{"compound": "monoclinic InAl4BP6", "space_group": "Cm", "method": "MACE-MPA-0 (machine-learned potential)", "shear modulus (Hill average) [GPa]": 39.91, "Young's modulus (Hill average) [GPa]": 104.3, "highest zone-centre vibration of the computed cell [cm⁻¹]": 484.9, "Poisson's ratio (Hill average)": 0.307, "Vickers hardness (empirical estimate) [GPa]": 6.026, "longitudinal speed of sound in a polycrystal [km/s]": 7.057}
{"compound": "tetragonal Zr4NiP", "space_group": "P4/mcc", "method": "DFT-r2SCAN", "energy of formation [eV per atom]": -0.71}
{"compound": "trigonal Ni2AuInSb", "space_group": "P3m1", "system": "(11-20)-oriented surface, 8.5 Å film", "method": "r2SCAN+rVV10", "density of states within about 0.2 eV of the Fermi level [states/eV per atom]": 0.522}
{"compound": "rhombohedral TiTaZnC", "space_group": "R3m", "system": "(11-20)-oriented surface, 7.7 Å film", "method": "DFT-HSE06", "density of states within about 0.2 eV of the Fermi level [states/eV per atom]": 0.430}
{"compound": "Mg2CuAl", "system": "film, in (0001) orientation,, about 13 Å thick (on the ordered crystal's own axes), with Cd for the outermost Mg", "method": "vdW-DF3-opt2", "work function [eV]": 3.95}
{"compound": "D019 Mg3Y", "space_group": "P63/mmc", "method": "DFT (LDA)", "density of states within about 0.4 eV of the Fermi level [states/eV per atom]": 0.792}
{"compound": "rhombohedral NaNiAsO4", "space_group": "R-3", "system": "N on the O site (NO) (3-fold site), 1 in 24", "method": "r2SCAN+rVV10", "remark": "doubtful: the run may have ended in a false, metastable or unconverged electronic or spin state", "calculated widest gap near the Fermi level [eV]": 1.697, "calculated gap between filled and empty levels [eV]": 0.210}
{"compound": "tetragonal Pb3Sn2S4Se", "space_group": "I4mm", "system": "(100)-oriented surface, 8.3 Å film", "method": "HISS+SOC", "remark": "doubtful: the cells may differ in a second way, such as a distortion that only some of them made, so their differences needn't come from the stated change", "ionization potential [eV]": 4.91}
{"compound": "orthorhombic HfTi3Ga2", "space_group": "Pmc2_1", "system": "(110)-oriented surface, 9.5 Å film", "method": "DFT-HSE06", "density of states within about 0.2 eV of the Fermi level [states/eV per atom]": 0.607}
{"compound": "L12 Pt3In", "space_group": "Pm-3m", "method": "DFT-PBEsol", "density of states within about 0.4 eV of the Fermi level [states/eV per atom]": 0.671}
{"compound": "orthorhombic Ta3Mo", "space_group": "Pmma", "method": "DFT (LDA)", "density of states within about 0.2 eV of the Fermi level [states/eV per atom]": 0.929}
{"compound": "orthorhombic LaNiO3", "space_group": "Imma", "system": "neutral Li interstitial (Li_i), 40-atom cell, from the pure elements", "method": "DFT-PBEsol", "remark": "doubtful", "defect formation energy [eV]": 0.49}